DFT results

Ti5Zn2Al (space group I4/mmm), (101) surface by r2SCAN meta-GGA -> surface formation energy 2.02 J/m²
Mg2Ni2Ta2O9 (space group P-3c1) by r2SCAN+U+rVV10 -> bulk elastic modulus 184 GPa
LiGe2N3 (space group Cmc21), (110) surface by r2SCAN meta-GGA -> ionization potential (IP) 5.88 eV
CuTa2S4 (space group Pnma) by r2SCAN+D4 -> volume per atom 17.8 Å^3/atom
Zn3WO6 (space group R3) by r2SCAN meta-GGA -> enthalpy of formation -1.88 eV per atom
Ba3In2O5F2 (space group I4/mmm) by r2SCAN meta-GGA -> enthalpy of formation -2.79 eV per atom
In5Se (space group C2/m) by RPBE (remark: +0.37 eV on another face) -> energy of adsorption of OH (GGA-RPBE) 0.08 eV
Sc3Te (space group Cmcm) by r2SCAN meta-GGA -> elastic shear modulus 41 GPa, Young modulus 102 GPa